Q: What does r2SCAN+rVV10 give for La6AsTe3S2 (space group #12)?
A: The heat of formation is -2.07 eV atom⁻¹.

Q: What does r²SCAN give for Ag6ZnIn2 (space group #136)?
A: The DOS at E_F is 0.26 per eV per atom.

Task: estimate the r²SCAN result for LaCo2C2 (space group #139).
Answer: principal EFG component V_zz at the La site -17.7 ×10²¹ V/m², asymmetry parameter of the electric field gradient at La 0.00, La quadrupolar coupling magnitude 88.0 MHz, highest nuclear quadrupole resonance frequency of lanthanum 18.9 MHz, principal EFG component V_zz at the Co site -1.06 ×10²¹ V/m² and asymmetry parameter of the electric field gradient at Co 0.00

Task: estimate the r2SCAN+rVV10 shifted to the HSE06 gap result for ordered GaSb0.5P0.5 (space group #115).
Answer: n_o(589 nm) 3.94 and RI at 589 nm (along c) 3.92

Q: What does r²SCAN give for Sc5MgIr6 (space group #71)?
A: The volume is 16.2 Å³ per atom.

Q: What does r²SCAN give for Ni12ZnGa3 (space group #123)?
A: The average Bader volume of Ni is 11.2 Å³, the average Bader volume of Zn is 10.4 Å³ and the average Bader volume of Ga is 10.9 Å³.

Task: estimate the r²SCAN result for NaSi2O4(OH)·H2O (space group #43).
Answer: principal EFG component V_zz at the Na site -0.90 ×10²¹ V/m², asymmetry parameter of the electric field gradient at Na 0.13, Na quadrupolar coupling magnitude 2.25 MHz and highest nuclear quadrupole resonance frequency of sodium 1.13 MHz

Q: What does r2SCAN+rVV10 give for ZnIn2TeS3 (space group #1)?
A: The heat of formation is -0.70 eV atom⁻¹.

Q: What does r²SCAN give for W2O3(PO4)2 (space group #11)?
A: The electron DOS mass m_de is 9.6 m₀, the N_c at 300 K is 7.5e+20 cm^-3, the ΔE to next CB is 0.00 eV, the effective mass of a hole (m*_h) is 7.2 m₀, the hole DOS effective mass is 6.3 m₀ and the effective valence band density of states (300 K) is 3.9e+20 cm^-3.

Task: estimate the r²SCAN result for CeAu2In4 (space group Pnma).
Answer: Ce spin moment magnitude (with SOC) 1.04 μ_B and net spin magnetic moment including spin–orbit interaction 0.52 μB per formula unit

Q: What does r²SCAN give for Rh2Ga9 (space group #7)?
A: The ρλ along the worst axis is 40.1 ×10⁻¹⁶ Ω m².

Q: What does r²SCAN give for La6In5Sn (space group #65)?
A: The elastic modulus c44 is 32.2 GPa, the elastic modulus c55 is 33.1 GPa and the elastic modulus c66 is 3.4 GPa.

Task: estimate the r²SCAN result for MgNi4Ga8 (space group #139).
Answer: average Bader charge of Mg 1.64 e, average Bader charge of Ni -0.44 e and average Bader charge of Ga 0.01 e

Q: What does r2SCAN+U give for Rb2CrPu3O12 (space group #12)?
A: The hull distance is 212 meV/atom and the D_calc is 6.27 g/cm^3.

Task: estimate the r²SCAN result for ScTc2O8Cl (space group #164).
Answer: heat of formation -1.84 eV atom⁻¹

Q: What does r²SCAN give for LaAu2In4 (space group #62)?
A: The heat of formation is -0.56 eV atom⁻¹.